Simulation summary

Q: What does a mean-field microkinetic model on r2SCAN+rVV10//rev-vdW-DF2 (worse than guessing on published processes) give for thermal ALD of TiN on N/Ti-terminated TiN(100) from Ti(CH3)2Cp2, then H2, then NH3 (doses: 10 Pa for 2 s then 100 Pa for 10 s then 100 Pa for 10 s, with 5 s purges) (remark: this model missed its lab check; the model lacks some of a nitride's states, so a lack of growth may be false; the model has no sink for the precursor's carbon, so any that stays limits growth; self-limited growth)?
A: The net N growth per cycle (400 °C) is 1.2 atoms/nm² and the net Ti growth per cycle (400 °C) is 1.2 atoms/nm².